tetragonal ZrGa₂Al [P4/mmm] by GGA-PBEsol → heat of formation -0.5 eV per atom